| formula | system | method | d_min(Ni-W) [Å] | q_Bader(Ni solute) [e] | expansion normal to the boundary relative to the clean boundary [Å] |
|---|---|---|---|---|---|
| Ni at the Σ3 (111)[1-10] symmetric tilt grain boundary in bcc W | interstitial, 2.87 solute atoms/nm² | r2SCAN meta-GGA | 2.30 | -0.70 | 0.28 |